{"formula": "Ga4Ge3SiSe4", "sg": "P-3m1, #164", "xc": "r²SCAN+D4", "modulus of rigidity (G) [GPa]": 24, "Young's modulus of elasticity [GPa]": 59}
{"formula": "Fe6Si2B", "sg": "P-62m, #189", "xc": "r2SCAN", "crystal density [g/cm3]": 6.94, "decomposition energy (negative if stable) [meV/atom]": -21, "cohesive energy of the solid [eV per atom]": 5.10, "DOS at the Fermi level [per eV per atom]": 0.36}
{"formula": "NiPtS2Cl2", "sg": "P-3m1, #164", "case": "temperature: 300", "xc": "r²SCAN+rVV10", "remark": "without scattering by spins", "vdW-corrected r2SCAN phonon thermal conductivity κph in the direction of best heat conduction at 300 K [W/(m·K)]": 39.5, "average lattice thermal conductivity κL at 300 K without isotope scattering (Boltzmann transport equation, r2SCAN) [W/(m·K)]": 27.29, "κL along a at 300 K (BTE, r2SCAN) [W/(m·K)]": 39.51, "κ_lat,b (300 K, BTE, r2SCAN) [W/(m·K)]": 39.51, "phonon thermal conductivity along the c axis at 300 K from r2SCAN Boltzmann transport calculations [W/(m·K)]": 0.68}
{"formula": "tetrairon mononitride", "sg": "I4/mmm, #139", "xc": "r2SCAN", "maximum local moment m_max [Bohr magnetons]": 2.79, "saturation magnetic polarisation Js [T]": 2.38, "magnitude of the spin polarisation of the Fermi-level density of states [%]": 86, "E(lowest non-FM order) − E(FM) [meV per magnetic atom]": 253, "measured": "Fe4N (Pm-3m): ordered moment 2 μB (for Fe, face-centre site next to N, approximate); Fe4N (γ′, Pm-3m): saturation magnetisation 1.81 T"}